Within r2SCAN+rVV10, tetrakis(dimethylamido)hafnium adsorbed on a full inhibitor layer of acetic acid (bound by AcOH + OH* → C2H3O2* + H2O; 6.7 per nm²), less one molecule per cell, on OH-terminated amorphous HfO2 (6.7 OH nm⁻²) (1.19 nm² cell) (remark: one patch of a glass that a learned potential made) is found to have a shortest distance from the molecule's Hf to an inhibitor's O of 2.23 Å, a height of the precursor's Hf above the undisturbed layer's top heavy atom of 0.6 Å and a net Bader charge of the adsorbed molecule of 0.03 e.